[r2SCAN+rVV10] Cu(110) with a Mo3Ga(100) overlayer, coincidence cell 4: interfacial work of separation = 3.88 J/m2, minimum atom–atom distance between film and substrate = 2.39 angstrom, ΔΦ (film relative to the substrate) = -0.383 eV
[r2SCAN+rVV10 with HSE06 band edges] LiI(100)/Y2Si2O7(110) heterojunction: ΔEv (film relative to the substrate) = 2.34 eV, ΔEc (film relative to the substrate) = 0.690 eV
[r2SCAN+rVV10 with HSE06 band edges] SiC(110) (F-43m)/Ba2PbO4(110) heterojunction, coincidence cell 2: ΔEv (film relative to the substrate) = 0.679 eV, ΔEc (film relative to the substrate) = 0.493 eV
[DFT-r2SCAN] IrRh2 [Cmcm, No. 63]: V/N = 13.9 A^3/atom
[r2SCAN+rVV10] Bi2Ti4O11(100) with a Cd2GeAs4(001) overlayer: interfacial work of separation = 0.305 J/m2, minimum atom–atom distance between film and substrate = 2.32 angstrom, interface dipole barrier = 0.736 eV
[a dielectric-dependent hybrid with spin–orbit coupling] interface of Ba0.5Ca0.5ZrO3 with La0.5Bi0.5In0.5Y0.5O3 (substrate: La0.5Bi0.5In0.5Y0.5O3(001)): ΔEv (first layer relative to the second layer) = -1.04 eV, calculated band gap of the first layer = 5.54 eV, calculated band gap of the second layer = 4.21 eV
[a dielectric-dependent hybrid with spin–orbit coupling] interface of β-AlGaO3 with β-Ga2O3 (substrate: β-AlGaO3(−201)): ΔEc (second layer relative to the first layer) = -0.870 eV, calculated band gap of the first layer = 6.33 eV, calculated band gap of the second layer = 5.24 eV
[r2SCAN+rVV10] BaSnO3(100) with a K3P(0001) overlayer: interfacial work of separation = 1.63 J/m2, minimum atom–atom distance between film and substrate = 2.61 angstrom, interface dipole barrier = -2.89 eV